First-principles data

scalar-relativistic r2SCAN run on an isolated pair of neutral Si and Ge atoms, lowest electronic state found, spin-unrestricted finished: number of unpaired electrons (nα − nβ) at r = 1.1 Å = 0.00, number of unpaired electrons (nα − nβ) at r = 1.2 Å = 0.00, number of unpaired electrons (nα − nβ) at r = 1.3 Å = 0.00, number of unpaired electrons (nα − nβ) at r = 1.4 Å = 0.00, number of unpaired electrons (nα − nβ) at r = 1.5 Å = 0.00, number of unpaired electrons (nα − nβ) at r = 1.6 Å = 0.00
DD-RSH-CAM run on α-aluminum fluoride, Al-site Ni (remark: this method missed its lab check on levels) finished: emission FWHM at room temperature for electron capture in charge state 0 = 0.92 eV
r2SCAN-D4//ωB97X-D3(BJ) run on product complex of the gas-phase reaction Hf(CH3O)3Cp + Si(OH)2(OSiH3)2 → Hf(OSi(OH)(OSiH3)2)(CH3O)2Cp + CH3OH, singlet; second reactant: a molecular model of a geminal silanol; surface modeled: silica (remark: not checked against measurements) finished: ΔH_298 with respect to the isolated reactants = -79.3 kJ/mol
PBEsol ΔSCF on HSE06 geometries run on SiO2 on Si(001) (model 3), Si atom (bonded to 1 F at 1.61 Å and 3 Si at 2.31 to 2.37 Å; bonded to the added F; 0.9 Å into the Si from the interface) at a Si dangling bond (backed by three Si, a centre of the Pb family) with added F (charge 0; 0.5 Å into the Si from the interface) in a stack (remark: atoms' shifts narrowly missed their lab check; one small model of the interface; the frozen core made Si's shifts 12% too large in test molecules) finished: ΔEB(Si 2p) referenced to the mean EB inside the Si without the defect = 0.86 eV, initial-state part of ΔEB(Si 2p) w.r.t. the mean EB of interior sites in the Si with the defect absent = 0.45 eV, ΔBE(Si 2p), final-state term, w.r.t. mean line inside defect-free Si = 0.41 eV
DFT-HSE06 run on PdSn4 (Ccce), r²SCAN meta-GGA geometry, axes labelled b, a, c from longest to shortest finished: Sharvin conductance per unit area through the (111) plane = 0.398 ×10¹⁵ S/m²
DFT-HSE06 run on beta-silicon nitride, Si-site Ag, total spin moment of 2 μB in the -1 charge state and 1 μB in the -2 charge state (remark: such values missed their lab check) finished: emission FWHM at 0 K for electron capture in charge state -1 = 0.49 eV, emission linewidth at 0 K for hole capture by the -2 charge state = 0.47 eV
DFT-r2SCAN run on an extra Li atom in amorphous Ru50Ta50, relaxed from the largest voids, mean over sites (remark: a learned potential made the glass) finished: electrons lost by Li at its resting site (Bader analysis) = 0.79 e, Bader volume of Li at its equilibrium site = 2.5 Å³, on-site magnetic moment of lithium in its relaxed configuration = 0.0 Bohr magnetons, relaxed NN distance around Li = 2.32 Å
rev-vdW-DF2 run on HCl adspecies on the Si termination of TaSi2(10-12) (remark: this method missed its lab check) finished: E_ads (negative if bound) = -0.24 eV